Relaxed structures from a DFT study of the ligand transfer F* + SiCl2(CH3)2 → Cl* + SiFCl(CH3)2, which hands Cl to the added Ga atom (originally bonded to 6 F) on GaF3(01-12) with one added GaF3 unit

They can include metastable forms and reference structures, such as a clean host or a free molecule. Learned potentials proposed many of the starting structures, and made any amorphous part.

A slab (ClF146Ga49), relaxed in r2SCAN+rVV10 with the first 56 atoms held:
196
Lattice="14.2072 0 0 0.9766 14.1736 0 0 0 30" pbc="T T F"
F 6.819 0.623 6
F 13.922 0.623 6
F 3.511 4.167 6.001
F 10.614 4.166 6
F 7.306 7.71 6
F 14.411 7.71 6
F 3.999 11.253 6
F 11.103 11.253 6
F 2.131 0.551 7.268
F 9.235 0.551 7.268
F 4.355 1.89 7.332
F 11.459 1.89 7.331
F 5.927 4.095 7.269
F 13.031 4.095 7.268
F 1.047 5.433 7.332
F 8.151 5.433 7.331
F 2.62 7.638 7.269
F 9.723 7.638 7.268
F 4.843 8.977 7.332
F 11.947 8.977 7.331
F 6.415 11.182 7.269
F 13.519 11.181 7.269
F 1.536 12.52 7.332
F 8.639 12.52 7.331
Ga 0.254 0.226 7.605
Ga 7.357 0.226 7.605
Ga 4.05 3.77 7.606
Ga 11.153 3.77 7.605
Ga 0.742 7.313 7.606
Ga 7.846 7.313 7.605
Ga 4.538 10.857 7.606
Ga 11.642 10.857 7.605
Ga 3.792 0.278 8.02
Ga 10.896 0.278 8.02
Ga 0.484 3.821 8.02
Ga 7.588 3.821 8.02
Ga 4.28 7.365 8.02
Ga 11.384 7.365 8.02
Ga 0.973 10.908 8.02
Ga 8.076 10.908 8.02
F 7.137 2.047 8.249
F 14.241 2.047 8.249
F 2.252 3.317 8.225
F 9.355 3.317 8.225
F 3.829 5.591 8.25
F 10.933 5.591 8.249
F 6.048 6.86 8.226
F 13.151 6.86 8.225
F 7.626 9.134 8.249
F 14.729 9.134 8.25
F 2.74 10.403 8.226
F 9.844 10.403 8.225
F 4.318 12.678 8.249
F 11.421 12.678 8.249
F 6.536 13.947 8.225
F 13.639 13.947 8.225
F 11.67 3.439 9.463
F 4.571 3.451 9.469
F 1.246 6.999 9.485
F 8.351 6.994 9.466
F 5.073 10.529 9.457
F 12.143 10.56 9.499
F 1.751 14.077 9.465
F 8.853 14.082 9.468
F 3.415 0.882 9.709
F 10.529 0.859 9.718
F 7.214 4.423 9.71
F 14.327 4.407 9.716
F 3.934 7.964 9.715
F 11.001 7.987 9.69
F 7.721 11.516 9.711
F 14.793 11.52 9.699
F 11.908 5.771 10.844
F 2.958 11.518 10.814
F 5.765 0.891 10.857
F 12.872 0.882 10.874
F 1.017 2.228 10.895
F 8.116 2.245 10.875
F 2.467 4.417 10.868
F 9.564 4.429 10.866
F 4.841 5.783 10.892
F 6.264 7.994 10.909
F 13.369 7.957 10.933
F 1.517 9.317 10.872
F 8.599 9.333 10.876
F 10.069 11.533 10.925
F 5.302 12.877 10.861
F 12.405 12.861 10.931
Ga 0.467 0.456 11.221
Ga 7.569 0.47 11.222
Ga 4.271 4.012 11.225
Ga 11.369 4 11.218
Ga 8.059 7.555 11.225
Ga 4.755 11.098 11.201
Ga 0.982 7.536 11.266
Ga 11.868 11.087 11.297
Ga 11.599 7.55 11.427
Ga 1.214 11.095 11.438
Ga 4.025 0.472 11.475
Ga 11.125 0.464 11.495
Ga 0.723 4.002 11.491
Ga 7.819 4.019 11.477
Ga 4.523 7.558 11.496
Ga 8.314 11.11 11.484
F 2.218 0.041 11.825
F 9.311 0.056 11.838
F 3.736 2.298 11.844
F 10.828 2.296 11.835
F 6.015 3.587 11.833
F 13.116 3.578 11.821
F 7.511 5.845 11.84
F 2.746 7.08 11.804
F 9.791 7.114 11.781
F 4.216 9.393 11.84
F 11.298 9.363 11.822
F 13.637 10.645 11.831
F 6.5 10.683 11.816
F 0.92 12.925 11.833
F 8.001 12.939 11.839
F 0.424 5.815 11.853
F 0.097 1.059 13.015
F 7.185 1.117 12.989
F 3.903 4.641 13.001
F 11.005 4.618 12.998
F 0.771 8.103 13.032
F 7.799 8.185 13.03
F 4.393 11.751 12.963
F 11.592 11.644 13.103
F 4.558 0.133 13.237
F 11.662 0.145 13.249
F 1.269 3.646 13.247
F 8.355 3.675 13.235
F 11.902 7.122 13.198
F 8.847 10.768 13.231
F 1.823 10.866 13.179
F 5.028 7.245 13.274
F 2.452 1.003 14.42
F 9.552 1.058 14.446
F 13.382 4.493 14.424
F 8.671 5.994 14.418
F 12.298 9.408 14.354
F 6.764 11.685 14.399
F 4.84 2.44 14.5
F 11.948 2.414 14.484
F 6.265 4.568 14.465
F 1.686 5.937 14.5
F 5.366 9.527 14.497
F 13.912 11.801 14.451
F 9.115 13.097 14.479
F 2.96 8.19 14.596
Ga 4.978 11.321 14.642
Ga 0.651 0.737 14.719
Ga 7.756 0.718 14.681
Ga 4.462 4.244 14.696
Ga 11.585 4.209 14.686
Ga 8.259 7.766 14.75
F 2.031 13.085 14.781
F 13.677 7.041 14.914
Ga 1.198 7.705 14.859
Ga 12.123 11.252 14.873
Ga 11.935 7.67 15.024
F 14.844 9.552 15.012
Ga 1.442 11.288 15.014
Ga 4.257 0.67 15.087
Ga 11.338 0.661 15.105
Ga 0.99 4.239 15.096
Ga 8.079 4.234 15.079
Ga 4.766 7.773 15.144
F 10.085 8.042 15.059
Ga 8.554 11.328 15.081
F 3.299 10.846 15.274
F 6.112 0.268 15.386
F 13.219 0.275 15.421
F 7.603 2.396 15.445
F 2.835 3.767 15.414
F 9.929 3.793 15.369
F 6.62 7.292 15.403
F 8.04 9.474 15.398
F 10.359 10.855 15.365
F 4.796 12.975 15.429
F 11.847 13.025 15.418
F 0.537 2.391 15.491
F 4.315 5.918 15.464
F 11.451 5.874 15.514
F 12.752 10.692 16.559
F 3.843 1.189 16.695
F 10.995 1.261 16.705
F 0.561 4.834 16.675
F 7.764 4.863 16.671
F 12.421 8.219 16.732
F 8.148 11.869 16.686
F 0.965 7.998 16.75
F 4.501 8.346 16.765
Ga 13.918 9.349 17.274
Cl 1.247 11.201 17.26
F 13.727 9.233 18.979

A slab (C2Cl2F147Ga49H6Si), relaxed in r2SCAN+rVV10 with the first 56 atoms held:
207
Lattice="14.2072 0 0 0.9766 14.1736 0 0 0 30" pbc="T T F"
F 6.819 0.623 6
F 13.922 0.623 6
F 3.511 4.167 6.001
F 10.614 4.166 6
F 7.306 7.71 6
F 14.411 7.71 6
F 3.999 11.253 6
F 11.103 11.253 6
F 2.131 0.551 7.268
F 9.235 0.551 7.268
F 4.355 1.89 7.332
F 11.459 1.89 7.331
F 5.927 4.095 7.269
F 13.031 4.095 7.268
F 1.047 5.433 7.332
F 8.151 5.433 7.331
F 2.62 7.638 7.269
F 9.723 7.638 7.268
F 4.843 8.977 7.332
F 11.947 8.977 7.331
F 6.415 11.182 7.269
F 13.519 11.181 7.269
F 1.536 12.52 7.332
F 8.639 12.52 7.331
Ga 0.254 0.226 7.605
Ga 7.357 0.226 7.605
Ga 4.05 3.77 7.606
Ga 11.153 3.77 7.605
Ga 0.742 7.313 7.606
Ga 7.846 7.313 7.605
Ga 4.538 10.857 7.606
Ga 11.642 10.857 7.605
Ga 3.792 0.278 8.02
Ga 10.896 0.278 8.02
Ga 0.484 3.821 8.02
Ga 7.588 3.821 8.02
Ga 4.28 7.365 8.02
Ga 11.384 7.365 8.02
Ga 0.973 10.908 8.02
Ga 8.076 10.908 8.02
F 7.137 2.047 8.249
F 14.241 2.047 8.249
F 2.252 3.317 8.225
F 9.355 3.317 8.225
F 3.829 5.591 8.25
F 10.933 5.591 8.249
F 6.048 6.86 8.226
F 13.151 6.86 8.225
F 7.626 9.134 8.249
F 14.729 9.134 8.25
F 2.74 10.403 8.226
F 9.844 10.403 8.225
F 4.318 12.678 8.249
F 11.421 12.678 8.249
F 6.536 13.947 8.225
F 13.639 13.947 8.225
F 4.571 3.45 9.469
F 11.672 3.444 9.463
F 1.251 6.992 9.477
F 8.351 6.991 9.465
F 5.069 10.529 9.458
F 12.145 10.559 9.496
F 1.754 14.076 9.465
F 8.833 14.103 9.491
F 3.422 0.884 9.71
F 10.534 0.869 9.715
F 7.21 4.418 9.711
F 14.324 4.405 9.715
F 3.934 7.967 9.714
F 11.001 7.984 9.692
F 7.713 11.512 9.709
F 14.785 11.527 9.694
F 2.955 11.518 10.807
F 5.769 0.9 10.902
F 12.879 0.887 10.871
F 1.015 2.226 10.9
F 8.113 2.242 10.908
F 2.463 4.416 10.864
F 9.562 4.433 10.859
F 4.84 5.783 10.889
F 11.909 5.777 10.85
F 6.264 7.995 10.911
F 13.368 7.957 10.923
F 1.513 9.316 10.861
F 8.596 9.328 10.868
F 10.065 11.529 10.916
F 5.297 12.876 10.869
F 12.418 12.862 10.918
Ga 0.467 0.454 11.221
Ga 4.268 4.012 11.223
Ga 11.365 4.005 11.217
Ga 8.06 7.554 11.224
Ga 4.752 11.098 11.205
Ga 7.572 0.467 11.278
Ga 0.982 7.53 11.25
Ga 11.865 11.096 11.29
Ga 11.601 7.556 11.432
Ga 1.21 11.094 11.422
Ga 4.024 0.475 11.477
Ga 11.129 0.468 11.488
Ga 0.72 4 11.489
Ga 7.817 4.02 11.476
Ga 4.523 7.558 11.494
Ga 8.309 11.105 11.477
F 2.216 0.041 11.825
F 9.33 0.03 11.826
F 3.727 2.303 11.846
F 10.828 2.301 11.832
F 6.01 3.596 11.841
F 13.113 3.582 11.824
F 0.423 5.812 11.847
F 7.51 5.849 11.838
F 2.746 7.079 11.797
F 9.793 7.119 11.789
F 4.209 9.392 11.84
F 11.301 9.371 11.817
F 13.636 10.648 11.83
F 6.492 10.676 11.815
F 0.923 12.921 11.834
F 7.988 12.922 11.838
F 0.109 1.042 13.026
F 11 4.642 12.995
F 3.889 4.651 12.995
F 0.765 8.088 13.011
F 7.798 8.183 13.033
F 4.37 11.744 12.973
F 7.241 1.066 13.061
F 11.58 11.668 13.09
F 4.526 0.126 13.241
F 11.691 0.159 13.232
F 1.264 3.643 13.248
F 8.368 3.711 13.23
F 11.907 7.152 13.212
F 8.837 10.729 13.219
F 1.838 10.863 13.16
F 5.031 7.247 13.274
F 9.581 1.099 14.383
F 13.382 4.517 14.419
F 8.671 6.01 14.447
F 12.263 9.45 14.35
F 6.733 11.672 14.397
F 13.907 11.834 14.416
F 9.099 13.054 14.386
F 2.437 0.979 14.463
F 4.819 2.451 14.498
F 11.951 2.451 14.469
F 6.252 4.603 14.46
F 1.691 5.938 14.49
F 5.332 9.537 14.509
F 2.961 8.207 14.563
Ga 0.632 0.731 14.741
Ga 11.581 4.246 14.682
Ga 4.452 4.255 14.686
Ga 4.94 11.327 14.659
Ga 7.814 0.675 14.81
Ga 1.205 7.708 14.833
Ga 8.265 7.786 14.754
F 13.686 7.047 14.927
F 14.776 9.542 14.931
Ga 12.107 11.299 14.862
F 1.992 13.072 14.895
Ga 11.955 7.713 15.041
Ga 1.413 11.265 14.971
Ga 8.543 11.343 15.048
Ga 4.258 0.671 15.083
Ga 11.323 0.705 15.073
Ga 0.984 4.245 15.09
Ga 8.066 4.244 15.065
Ga 4.758 7.776 15.141
F 10.093 8.053 15.093
F 3.251 10.863 15.323
F 6.079 0.247 15.357
F 13.192 0.299 15.425
F 7.559 2.441 15.396
F 2.829 3.777 15.42
F 9.932 3.825 15.383
F 6.618 7.313 15.406
F 8.042 9.488 15.403
F 10.352 10.889 15.38
F 11.826 13.073 15.398
F 0.531 2.398 15.497
F 4.303 5.926 15.467
F 11.468 5.907 15.528
F 4.774 12.974 15.453
F 12.803 10.802 16.535
F 8.4 0.275 16.646
F 3.89 1.194 16.71
F 11.035 1.313 16.691
F 0.558 4.845 16.671
F 7.757 4.83 16.685
F 1.053 8.079 16.705
F 12.51 8.322 16.713
F 8.109 11.86 16.664
F 4.483 8.347 16.763
F 1.095 10.985 16.781
Ga 14.041 9.496 17.189
H 5.814 0.718 18.213
H 8.192 2.862 18.209
Si 8.24 0.418 18.321
H 7.232 13.178 18.347
H 9.841 2.25 18.45
C 6.495 0.01 18.693
C 8.797 2.114 18.729
Cl 10.506 13.17 18.996
Cl 13.987 9.526 19.284
H 6.331 0.061 19.772
H 8.692 2.285 19.802

A slab (C2Cl2F147Ga49H6Si), relaxed in r2SCAN+rVV10 with the first 56 atoms held:
207
Lattice="14.2072 0 0 0.9766 14.1736 0 0 0 30" pbc="T T F"
F 6.819 0.623 6
F 13.922 0.623 6
F 3.511 4.167 6.001
F 10.614 4.166 6
F 7.306 7.71 6
F 14.411 7.71 6
F 3.999 11.253 6
F 11.103 11.253 6
F 2.131 0.551 7.268
F 9.235 0.551 7.268
F 4.355 1.89 7.332
F 11.459 1.89 7.331
F 5.927 4.095 7.269
F 13.031 4.095 7.268
F 1.047 5.433 7.332
F 8.151 5.433 7.331
F 2.62 7.638 7.269
F 9.723 7.638 7.268
F 4.843 8.977 7.332
F 11.947 8.977 7.331
F 6.415 11.182 7.269
F 13.519 11.181 7.269
F 1.536 12.52 7.332
F 8.639 12.52 7.331
Ga 0.254 0.226 7.605
Ga 7.357 0.226 7.605
Ga 4.05 3.77 7.606
Ga 11.153 3.77 7.605
Ga 0.742 7.313 7.606
Ga 7.846 7.313 7.605
Ga 4.538 10.857 7.606
Ga 11.642 10.857 7.605
Ga 3.792 0.278 8.02
Ga 10.896 0.278 8.02
Ga 0.484 3.821 8.02
Ga 7.588 3.821 8.02
Ga 4.28 7.365 8.02
Ga 11.384 7.365 8.02
Ga 0.973 10.908 8.02
Ga 8.076 10.908 8.02
F 7.137 2.047 8.249
F 14.241 2.047 8.249
F 2.252 3.317 8.225
F 9.355 3.317 8.225
F 3.829 5.591 8.25
F 10.933 5.591 8.249
F 6.048 6.86 8.226
F 13.151 6.86 8.225
F 7.626 9.134 8.249
F 14.729 9.134 8.25
F 2.74 10.403 8.226
F 9.844 10.403 8.225
F 4.318 12.678 8.249
F 11.421 12.678 8.249
F 6.536 13.947 8.225
F 13.639 13.947 8.225
F 4.573 3.44 9.461
F 11.675 3.444 9.46
F 1.248 7.005 9.487
F 8.371 6.99 9.462
F 5.067 10.534 9.463
F 12.141 10.562 9.502
F 1.755 14.067 9.461
F 8.851 14.08 9.465
F 3.412 0.878 9.709
F 10.521 0.869 9.711
F 7.209 4.424 9.708
F 14.314 4.418 9.708
F 3.912 7.973 9.706
F 11.024 7.965 9.711
F 7.718 11.513 9.713
F 14.803 11.517 9.704
F 6.264 7.977 10.849
F 2.958 11.515 10.837
F 5.759 0.888 10.851
F 12.873 0.878 10.853
F 1.01 2.231 10.866
F 8.109 2.246 10.873
F 2.46 4.417 10.851
F 9.561 4.434 10.851
F 4.821 5.781 10.86
F 11.918 5.783 10.859
F 13.377 7.975 10.908
F 1.52 9.316 10.892
F 8.608 9.336 10.87
F 10.066 11.532 10.929
F 5.295 12.872 10.879
F 12.403 12.866 10.921
Ga 0.464 0.458 11.208
Ga 7.565 0.47 11.217
Ga 4.265 4.01 11.208
Ga 11.366 4.013 11.21
Ga 8.068 7.559 11.212
Ga 4.755 11.094 11.215
Ga 0.969 7.545 11.271
Ga 11.868 11.092 11.299
Ga 4.022 0.474 11.476
Ga 11.122 0.473 11.482
Ga 0.715 4.005 11.47
Ga 7.82 4.021 11.475
Ga 4.524 7.556 11.467
Ga 11.624 7.553 11.48
Ga 1.214 11.095 11.451
Ga 8.313 11.109 11.486
F 2.214 0.049 11.825
F 9.308 0.057 11.826
F 3.733 2.301 11.839
F 10.825 2.308 11.821
F 6.009 3.599 11.826
F 13.113 3.588 11.823
F 0.425 5.822 11.844
F 7.526 5.849 11.834
F 2.731 7.107 11.815
F 9.81 7.132 11.82
F 4.228 9.385 11.839
F 11.314 9.371 11.848
F 6.498 10.686 11.825
F 13.638 10.656 11.833
F 0.933 12.921 11.849
F 8 12.938 11.838
F 0.101 1.08 12.986
F 7.17 1.112 12.98
F 3.889 4.649 12.976
F 10.997 4.656 12.975
F 7.701 8.196 12.98
F 4.367 11.733 12.992
F 0.675 8.138 13.063
F 11.592 11.668 13.096
F 4.549 0.126 13.238
F 11.677 0.175 13.225
F 1.253 3.617 13.219
F 8.353 3.678 13.231
F 5.084 7.21 13.216
F 12.145 7.178 13.227
F 1.811 10.786 13.199
F 8.825 10.766 13.24
F 2.455 1.006 14.432
F 9.548 1.07 14.383
F 11.965 2.465 14.434
F 6.268 4.568 14.444
F 1.569 5.925 14.38
F 3.012 8.143 14.403
F 12.446 9.495 14.416
F 6.747 11.673 14.435
F 4.846 2.437 14.469
F 13.386 4.57 14.461
F 8.655 5.985 14.467
F 10.074 8.112 14.472
F 5.33 9.544 14.486
F 13.935 11.728 14.464
F 9.11 13.091 14.494
Ga 0.651 0.727 14.685
Ga 7.763 0.714 14.666
Ga 4.47 4.238 14.658
Ga 11.57 4.25 14.663
Ga 8.275 7.786 14.669
Ga 4.956 11.336 14.676
F 2.025 13.071 14.682
Ga 1.238 7.719 14.805
Ga 12.111 11.285 14.873
Ga 1.462 11.271 15.014
Ga 4.265 0.68 15.087
Ga 11.339 0.717 15.077
Ga 0.983 4.226 15.051
Ga 8.075 4.228 15.088
Ga 4.777 7.758 15.061
Ga 11.894 7.773 15.071
Ga 8.55 11.313 15.096
F 6.626 7.313 15.343
F 13.724 7.298 15.344
F 6.114 0.268 15.378
F 13.211 0.288 15.358
F 7.605 2.382 15.439
F 2.835 3.777 15.372
F 9.923 3.799 15.359
F 4.301 5.91 15.423
F 11.422 5.909 15.436
F 0.971 9.502 15.384
F 8.078 9.453 15.428
F 3.289 10.897 15.405
F 10.362 10.865 15.36
F 4.789 12.999 15.448
F 11.84 13.082 15.359
F 0.526 2.389 15.457
F 10.936 1.39 16.631
F 1.848 7.339 16.635
F 3.867 1.239 16.689
F 0.668 4.774 16.688
F 7.702 4.795 16.693
F 4.496 8.282 16.702
F 11.565 8.273 16.712
F 12.704 10.961 16.653
F 8.137 11.859 16.7
F 1.116 11.685 16.817
F 13.483 13.517 17.805
Ga 13.772 11.82 17.905
H 2.65 4.934 18.245
H 3.97 6.134 18.344
Si 1.795 7.211 18.316
H 13.625 7.814 18.277
H 13.86 6.065 18.429
C 2.976 5.867 18.706
C 14.232 7.039 18.749
Cl 2.514 9.012 18.943
Cl 13.771 10.742 19.686
H 3.036 5.718 19.786
H 14.105 7.132 19.829

A slab (ClF146Ga49), relaxed in r2SCAN+rVV10 with the first 56 atoms held:
196
Lattice="14.2072 0 0 0.9766 14.1736 0 0 0 30" pbc="T T F"
F 6.819 0.623 6
F 13.922 0.623 6
F 3.511 4.167 6.001
F 10.614 4.166 6
F 7.306 7.71 6
F 14.411 7.71 6
F 3.999 11.253 6
F 11.103 11.253 6
F 2.131 0.551 7.268
F 9.235 0.551 7.268
F 4.355 1.89 7.332
F 11.459 1.89 7.331
F 5.927 4.095 7.269
F 13.031 4.095 7.268
F 1.047 5.433 7.332
F 8.151 5.433 7.331
F 2.62 7.638 7.269
F 9.723 7.638 7.268
F 4.843 8.977 7.332
F 11.947 8.977 7.331
F 6.415 11.182 7.269
F 13.519 11.181 7.269
F 1.536 12.52 7.332
F 8.639 12.52 7.331
Ga 0.254 0.226 7.605
Ga 7.357 0.226 7.605
Ga 4.05 3.77 7.606
Ga 11.153 3.77 7.605
Ga 0.742 7.313 7.606
Ga 7.846 7.313 7.605
Ga 4.538 10.857 7.606
Ga 11.642 10.857 7.605
Ga 3.792 0.278 8.02
Ga 10.896 0.278 8.02
Ga 0.484 3.821 8.02
Ga 7.588 3.821 8.02
Ga 4.28 7.365 8.02
Ga 11.384 7.365 8.02
Ga 0.973 10.908 8.02
Ga 8.076 10.908 8.02
F 7.137 2.047 8.249
F 14.241 2.047 8.249
F 2.252 3.317 8.225
F 9.355 3.317 8.225
F 3.829 5.591 8.25
F 10.933 5.591 8.249
F 6.048 6.86 8.226
F 13.151 6.86 8.225
F 7.626 9.134 8.249
F 14.729 9.134 8.25
F 2.74 10.403 8.226
F 9.844 10.403 8.225
F 4.318 12.678 8.249
F 11.421 12.678 8.249
F 6.536 13.947 8.225
F 13.639 13.947 8.225
F 4.572 3.449 9.468
F 11.669 3.443 9.465
F 1.252 6.99 9.476
F 8.351 6.997 9.468
F 5.07 10.532 9.46
F 12.143 10.563 9.499
F 1.747 14.077 9.467
F 8.851 14.084 9.468
F 3.413 0.879 9.709
F 10.529 0.863 9.717
F 7.215 4.424 9.71
F 14.326 4.4 9.716
F 3.938 7.967 9.714
F 11.005 7.983 9.693
F 7.72 11.515 9.712
F 14.787 11.523 9.695
F 2.957 11.516 10.81
F 5.761 0.89 10.855
F 12.872 0.883 10.88
F 1.014 2.22 10.905
F 8.114 2.248 10.877
F 2.466 4.41 10.866
F 9.563 4.434 10.869
F 4.844 5.78 10.887
F 11.912 5.775 10.851
F 6.268 7.996 10.913
F 13.37 7.955 10.924
F 1.516 9.312 10.862
F 8.6 9.337 10.881
F 10.065 11.536 10.925
F 5.299 12.873 10.872
F 12.404 12.866 10.929
Ga 0.463 0.449 11.227
Ga 7.564 0.473 11.222
Ga 4.271 4.01 11.223
Ga 11.369 4.005 11.221
Ga 8.063 7.558 11.23
Ga 4.752 11.095 11.21
Ga 0.985 7.525 11.251
Ga 11.866 11.093 11.297
Ga 11.604 7.554 11.435
Ga 1.212 11.089 11.426
Ga 4.022 0.471 11.477
Ga 11.121 0.47 11.495
Ga 0.722 3.995 11.492
Ga 7.819 4.022 11.479
Ga 4.526 7.555 11.494
Ga 8.311 11.114 11.487
F 2.216 0.034 11.825
F 9.307 0.058 11.835
F 3.735 2.297 11.844
F 10.822 2.302 11.833
F 6.016 3.589 11.833
F 13.114 3.575 11.824
F 0.424 5.806 11.845
F 7.512 5.849 11.843
F 2.75 7.073 11.792
F 9.796 7.115 11.784
F 4.213 9.389 11.841
F 11.299 9.369 11.819
F 13.637 10.646 11.831
F 6.497 10.684 11.821
F 0.919 12.915 11.833
F 7.997 12.943 11.839
F 0.096 1.027 13.032
F 7.171 1.122 12.987
F 3.902 4.642 12.997
F 11.007 4.634 13
F 0.77 8.079 13.009
F 7.814 8.19 13.037
F 4.378 11.742 12.979
F 11.583 11.662 13.096
F 4.548 0.13 13.242
F 11.655 0.163 13.248
F 1.269 3.636 13.247
F 8.355 3.681 13.238
F 11.904 7.147 13.214
F 8.838 10.783 13.239
F 1.843 10.867 13.163
F 5.039 7.242 13.269
F 2.43 0.962 14.427
F 9.534 1.076 14.42
F 13.387 4.499 14.421
F 8.675 6.002 14.421
F 12.262 9.44 14.354
F 6.738 11.679 14.414
F 13.91 11.824 14.423
F 4.829 2.437 14.489
F 11.937 2.438 14.48
F 6.263 4.567 14.466
F 1.696 5.929 14.487
F 5.338 9.536 14.502
F 9.098 13.11 14.492
F 2.967 8.198 14.554
Ga 0.629 0.721 14.748
Ga 7.742 0.731 14.681
Ga 4.46 4.243 14.693
Ga 11.587 4.237 14.69
Ga 4.945 11.323 14.668
Ga 1.21 7.699 14.834
Ga 8.273 7.773 14.759
F 13.69 7.037 14.921
F 14.786 9.532 14.921
Ga 12.112 11.285 14.87
F 1.984 13.064 14.913
Ga 11.96 7.701 15.048
Ga 1.415 11.253 14.98
Ga 4.243 0.671 15.089
Ga 11.313 0.695 15.099
Ga 0.992 4.236 15.092
Ga 8.078 4.243 15.081
Ga 4.764 7.771 15.137
F 10.097 8.041 15.105
Ga 8.536 11.339 15.09
F 3.256 10.859 15.328
F 6.1 0.279 15.391
F 13.184 0.302 15.438
F 2.835 3.763 15.413
F 9.931 3.819 15.374
F 6.622 7.304 15.396
F 8.046 9.48 15.403
F 10.351 10.889 15.379
F 4.779 12.978 15.445
F 11.83 13.058 15.407
F 0.538 2.388 15.496
F 7.599 2.406 15.451
F 4.313 5.919 15.458
F 11.474 5.896 15.532
F 12.806 10.781 16.541
F 3.828 1.209 16.691
F 10.942 1.303 16.691
F 0.57 4.838 16.671
F 7.76 4.873 16.673
F 1.058 8.069 16.702
F 12.518 8.304 16.719
F 8.112 11.867 16.695
F 4.487 8.347 16.754
F 1.096 10.964 16.787
Ga 14.045 9.479 17.21
Cl 13.997 9.495 19.3
